Sn(110) on a Ti3AlC2(0001) substrate, lattice match 2
functional: r2SCAN+rVV10
work of interfacial separation: 3.21 J m-2
closest atomic contact across the interface: 2.82 Å
V_CPD: -0.343 eV